Calculated properties

compound; symmetry; system; method; remark; migration energy E_m within the (010) plane excluding ZPE [eV]; ZPE-corrected (010) in-plane migration barrier (ZPE from r2SCAN) [eV]
ZrSi2; Cmcm; O migration by the interstitial mechanism; r2SCAN+rVV10 on rescaled r2SCAN geometries; "not checked against measurements; an unconverged hop may be higher"; 0.75; 0.72